Calculations on the (110) surface of MgYPdAg (space group F-43m) (12.0 Å film) with v2-sregTM yield a density of states within about 0.2 eV of the Fermi level of 0.664 states/eV per atom.
With HSE06, we obtain for a (100)-oriented film of AuCu2Zn (~8 Å thick) a density of states within about 0.2 eV of the Fermi level of 0.241 states/eV per atom.
With BEEF-vdW, we obtain for the (11-20) surface of SrLaPt2As2 (space group P-3m1) (4.3 Å film) a density of states within about 0.2 eV of the Fermi level of 0.371 states/eV per atom.
With r²SCAN, we obtain for a Fe5AlSi4(110) slab (space group P4/mmm) (7.8-Å-thick slab) a density of states within about 0.2 eV of the Fermi level of 0.743 states/eV per atom.
Calculations on an Ag5Sn(100) slab (space group Cmmm) (8.4-Å-thick slab) with WC yield a density of states within about 0.2 eV of the Fermi level of 0.282 states/eV per atom.
Calculations on AgCrTe2 (space group R-3m) with r2SCAN+rVV10 yield a density of states within about 0.2 eV of the Fermi level of 0.095 states/eV per atom, a spin polarisation near the Fermi level of 86.44 % and a largest spin moment on one atom of 3.278 μB.
With r²SCAN, we obtain for a Pd2Al(001) slab (space group Pnma) (15.6-Å-thick slab) a density of states within about 0.2 eV of the Fermi level of 0.384 states/eV per atom.
With HSE06, we obtain for a Zr4Zn3Al(110) slab (space group P4/mmm) (8.6-Å-thick slab) a density of states within about 0.2 eV of the Fermi level of 0.709 states/eV per atom.
Calculations on PdNi2 (space group P-3m1) with LDA yield a density of states within about 0.2 eV of the Fermi level of 1.737 states/eV per atom, a spin polarisation near the Fermi level of -71.14 % and a largest spin moment on one atom of 0.719 μB.
Calculations on Hf3Zn2In (space group P4/mmm) with r²SCAN yield a density of states within about 0.2 eV of the Fermi level of 0.728 states/eV per atom.
Calculations on the (10-10) surface of CaCu2Si (space group R-3m) (7.1 Å film) with HSE06 yield a density of states within about 0.2 eV of the Fermi level of 0.179 states/eV per atom.
Calculations on an Au4Cu5Zn(010) slab (space group C2/m) (3.9-Å-thick slab) with GAM yield a density of states within about 0.2 eV of the Fermi level of 0.369 states/eV per atom.
Calculations on an Y5SnS4(100) slab (space group I4/m) (13.3-Å-thick slab) with HSE06 (remark: doubtful) yield a density of states within about 0.2 eV of the Fermi level of 0.404 states/eV per atom.
With r²SCAN, we obtain for a RhNi2Te6(11-20) slab (space group P-31m) (6.7-Å-thick slab) a density of states within about 0.2 eV of the Fermi level of 0.678 states/eV per atom.
Calculations on a MgNi(10-10) slab (space group P6_3/mmc) (4.3-Å-thick slab) with PBEsol yield a density of states within about 0.2 eV of the Fermi level of 0.781 states/eV per atom.
With HSEsol, we obtain for a Sc2NiAl4Ge2(101) slab (space group I4/mmm) (7.8-Å-thick slab) (remark: doubtful) a density of states within about 0.2 eV of the Fermi level of 0.306 states/eV per atom.
With r²SCAN, we obtain for a CrCo2(001) slab (space group Cmcm) (7.8-Å-thick slab) (remark: doubtful) a density of states within about 0.2 eV of the Fermi level of 0.973 states/eV per atom, a spin polarisation near the Fermi level of -31.13 % and a largest spin moment on one atom of 2.729 μB.
Calculations on ScAu2Zn (space group Fm-3m) with HISS yield a density of states within about 0.2 eV of the Fermi level of 0.371 states/eV per atom and a mean Fermi velocity of 9.487 10⁵ m/s.
With MS1, we obtain for the (10-10) surface of Sc4Pd2AuGa (space group R-3m) (5.4 Å film) a density of states within about 0.2 eV of the Fermi level of 0.726 states/eV per atom.
With TM, we obtain for a Zr2TaSi2(100) slab (space group P4/mbm) (6.8-Å-thick slab) a density of states within about 0.2 eV of the Fermi level of 1.065 states/eV per atom.
Calculations on the (100) surface of In8Sn3 (space group C2/m) (10.2 Å film) with vdW-DF yield a density of states within about 0.2 eV of the Fermi level of 0.390 states/eV per atom.
Calculations on a Ti2Ta2Zn(100) slab (space group Fmmm) (6.9-Å-thick slab) with HSE06 yield a density of states within about 0.2 eV of the Fermi level of 0.909 states/eV per atom.
With r2SCAN+SOC, we obtain for an Ag2CuInSe4(100) slab (space group I-42m) (10.7-Å-thick slab) a density of states within about 0.2 eV of the Fermi level of 0.497 states/eV per atom.
With HSE06, we obtain for a CoPdSb2(10-10) slab (space group P-3m1) (17.1-Å-thick slab) a density of states within about 0.2 eV of the Fermi level of 0.433 states/eV per atom.